Computed values

Task: estimate the r²SCAN result for Pd2 Si1 Zn1(111) [Fm-3m, No. 225].
Answer: surface energy σ 0.98 J m⁻²